First-principles data

m-hafnium oxide, O vacancy defect next to a Sn substitutional on Hf, O site with 3 Hf ligands, mean bond length 2.08 Å, net spin moment 1 μB when the charge is +1 and 0 μB when it is 0 by r2SCAN + one-dimensional multiphonon theory with HSE06 coupling (remark: one charge is never the lowest (negative U); other routes probably dominate; such values missed their lab check badly, and real capture can be far faster) => electron capture cross-section σn at room temperature via direct multiphonon emission, defect charge q = +1 before capture 8.9e-18 cm²
diamond (carbon), single vacancy next to a Ge substitutional, M_tot = 1 μ_B at q = +1, M_tot = 2 μ_B at q = 0 by r2SCAN + one-dimensional multiphonon theory with HSE06 coupling (remark: other routes probably dominate; such values missed their lab check badly, and real capture can be far faster) => direct nonradiative multiphonon hole capture cross section at room temperature, initial charge state 0 8.9e-16 cm²